First-principles data

MoNb3O8 in C222 by GGA-PBEsol => V/N 11.4 Å³/atom
Al2Ga3InN6 in Cm by GGA-PBEsol => cell length a 11.88 Å, b-axis lattice constant 3.207 Å, unit-cell edge length c 7.635 Å, mass per unit volume 5.465 g/cm³, nearest-neighbor distance averaged over all atoms 1.929 Å, β (conventional cell) 105.1 degrees
Ti2ZrMoSi4 in Pm by GGA-PBEsol => D(E) averaged from about 0.2 eV below to about 0.2 eV above EF 0.566 states/eV per atom
TaMoS4 in P-6m2, +1% biaxial strain in the (0001) plane by r2SCAN+D3(BJ)-ATM => D(E) averaged from about 0.2 eV below to about 0.2 eV above EF 0.380 states/eV per atom, strain-induced change in total energy 3.233 meV atom⁻¹, average in-plane stress (tensile positive) 2.702 GPa
Cd3HgS4 in Pm by Stillinger-Weber (force field) => V/N 24.9 Å³/atom
AsSbSTe2, isolated sheet, -1.5% biaxial strain in its plane by LAK => electron effective mass 0.11 mₑ
rhombohedral bismuth iron oxide in R3c by vdW-DF-C09 => E_f -1.46 eV atom⁻¹
CuFeC2O6 in R-3 by GGA-PBE => maximum spin magnetic moment on a single atom 3.669 Bohr magnetons
InBi2SbTe6, isolated sheet by r2SCAN+D3(BJ) => electron effective mass 0.33 mₑ
PdNiGe2 in Pmn2_1, -4.5% biaxial strain in the (001) plane by r²SCAN => cell length a 3.361 Å, b-axis lattice constant 5.307 Å, unit-cell edge length c 6.420 Å, mass per unit volume 8.999 g/cm³, nearest-neighbor distance averaged over all atoms 2.404 Å, minimum first-shell coordination distance d_min of Ni 2.423 Å
2H-SnS2 in P-3m1, +3% biaxial strain in the (0001) plane by PET-OMAD-S+D3(BJ) (machine-learned potential) => lowest Γ-point phonon frequency excluding acoustic modes (imaginary reported as negative) 200.5 1/cm
InAu2Lu in Fm-3m by vdW-DF-C09 (remark: doubtful: it includes the strain energy of another functional's geometry) => E_f -0.68 eV atom⁻¹
Gd2GaAlO6 in Cm by GGA-PBEsol => V/N 13.2 Å³/atom
NiAs-type molybdenum mononitride, -0.5% biaxial strain in the (0001) plane by DFT-LDA => D(E) averaged from about 0.2 eV below to about 0.2 eV above EF 0.457 states/eV per atom, mean magnitude of the group velocity on the Fermi surface 7.085 10⁵ m/s
Sb3GaAs4 in P3m1, at 1 GPa by GGA-PBEsol => V/N 27.8 Å³/atom
CaZrAl8 in C2/m, on the lattice of BaZrAl8 by r²SCAN => D(E) averaged from about 0.2 eV below to about 0.2 eV above EF 0.343 states/eV per atom
AgMo3 in P2/m by EAM (force field) => K0 198 GPa
ordered PbSe0.25Te0.75 in R-3m, +1.2% biaxial strain in the (0001) plane by CHGNet 0.3.0 (machine-learned potential) => V/N 34.3 Å³/atom
TiTaCo6 in P4/mmm, +3% biaxial strain in the (100) plane by WC => calculated Eg 0.00 eV
HfZr2SiO8 in I-4m2 by MACE-MPA-0 (machine-learned potential) (remark: without LO-TO splitting) => maximum zone-center phonon frequency (no LO-TO splitting) 905 1/cm
ordered Si0.5Ge0.25Sn0.25 in Pmm2, -2.4% biaxial strain in the (001) plane by GGA-PBEsol => V/N 23.7 Å³/atom
WMoO6, sheet, +1% uniaxial strain along a shortest lattice vector by GGA-PBE => electron effective mass 0.52 mₑ
InBSb2 in P-4m2, +2% biaxial strain in the (001) plane, other dimensions held by PET-OMAD-S (machine-learned potential) => lowest Γ-point phonon frequency excluding acoustic modes (imaginary reported as negative) 73.67 1/cm
Cs6CuAgO2 in P-6m2, -1.5% biaxial strain in the (0001) plane by GGA-PBEsol (remark: doubtful) => harmonic average of the effective mass of holes over crystal directions 1.082 mₑ